Computed values

Formula & Symmetry & Functional & Remark & ΔE_mix vs. P4/nmm YOCl and P4/nmm YOBr [meV/atom] \\
\hline
BrClO₂Y₂ & P4mm & SevenNet-0 (machine-learned potential) & doubtful: the cell and its end members may not have kept one structure & 6.219 \\